{"formula": "reaction Ir(Cp)* → Ir* + (Cp)* on Ir(111) precovered with 5.8 O per nm²", "case": "1.03 nm² of surface per periodic cell", "xc": "rev-vdW-DF2", "remark": "DFT didn't follow the whole path", "Ir-C distance in the transition state (breaking bond) [Å]": 3.11, "magnitude of the transition state's imaginary frequency (rigid slab) [cm-1]": 34, "net Bader charge on the adsorbate in the transition state [e]": -0.03, "zero-point correction to the forward barrier [eV]": -0.02}
{"formula": "the reaction IrCl(CO)* → IrCl* + CO* on Si-terminated IrSi(011) (axes b < a < c)", "xc": "rev-vdW-DF2", "Ir-C distance in the transition state (breaking bond) [Å]": 2.62, "magnitude of the transition state's imaginary frequency (rigid slab) [cm-1]": 115, "net Bader charge on the adsorbate in the transition state [e]": -0.98, "zero-point correction to the forward barrier [eV]": -0.02}